First-principles data

| compound | space group | system | theory | mean outward relaxation of the nearest neighbours around the defect [Å] | max. displacement of host atoms [Å] |
|---|---|---|---|---|---|
| MgZn3SeTe3 | Cm | neutral Mg-on-Zn antisite (next to 1 Se and 3 Te), 32-atom cell | DFT (r2SCAN) | 0.085 | 0.137 |
| HgCd6S6Se | R3m, No. 160 | V_{S}^{0} (site 1 of 6), 42-atom cell | DFT-PBEsol | -0.305 | 0.758 |
| MoMg3N4 | C2/m, No. 12 | V_{N}^{0} (site 2 of 3), 48-atom cell | DFT (r2SCAN) | -0.001 | 0.196 |
| YIrZn | P31m | neutral Y-on-Ir antisite (next to 3 Y and 6 Zn), 27-atom cell | DFT (r2SCAN) | 0.203 | 0.426 |
| NbTa3Ti4C8 | P-1, No. 2 | Nb_{Ta}^{0} (site 1 of 2), 32-atom cell | DFT (r2SCAN) | 0.011 | 0.011 |
| RuZr2Sr3O9 | P4/mmm, No. 123 | V_{O}^{0} (site 2 of 4), 30-atom cell | DFT (r2SCAN) | 0.144 | 0.313 |
| VAgF6 | R-3, No. 148 | Vac_{Ag}^{0}, 32-atom cell | DFT (r2SCAN) | -0.033 | 0.141 |
| CoNi3Cu2Al6 | Amm2 | neutral Ni vacancy (site 3 of 3), 24-atom cell | DFT-PBEsol | -0.072 | 0.074 |
| Pd3Pt3Ti2 | P63/mmc, No. 194 | Pd_{Ti}^{0} (site 1 of 2), 48-atom cell | DFT (r2SCAN) | 0.031 | 0.044 |
| AlCoNb | Amm2, No. 38 | Al_{Co}^{0} (site 2 of 3), 36-atom cell | DFT (r2SCAN) | 0.120 | 0.174 |
| RbClF | I4/mmm, No. 139 | V_{Rb}^{0}, 30-atom cell | DFT (r2SCAN) | 0.213 | 0.259 |
| Ni5Co4Fe3 | P-4m2, No. 115 | V_{Fe}^{0} (next to 6 Co and 6 Ni), 48-atom cell | DFT-PBEsol | -0.037 | 0.056 |